DFT results

compound; space group; case; functional; result
FeB-type HfSi; Pnma; -; DFT-r2SCAN; "density of states within about 0.2 eV of the Fermi level 0.204 states/eV per atom; energy relative to the Cmcm structure -3.84 meV/atom"
monoclinic Ti3ZrN4O2; Cm; -; MACE-MPA-0 (machine-learned potential); "shear modulus (Hill average) 78.23 GPa; Young's modulus (Hill average) 197.4 GPa; highest zone-centre vibration of the computed cell 622.1 cm⁻¹; Poisson's ratio (Hill average) 0.262; longitudinal speed of sound in a polycrystal 7.342 km/s; transverse speed of sound in a polycrystal 4.170 km/s"
tetragonal BaNi2P2 (barium nickel phosphide); I4/mmm; ε_biax = +2.4% in the (001) plane; vdW-DF3-opt1; "density of states within about 0.2 eV of the Fermi level 0.709 states/eV per atom; energy relative to the unstrained cell 6.473 meV/atom; mean in-plane stress, positive in tension 2.582 GPa"
triclinic Sc4La3BiO12 (scandium lanthanum bismuth oxide); P1; -; DFT-r2SCAN; "mean electronic relative permittivity 4.858; long-wavelength refractive index (mean over directions) 2.204"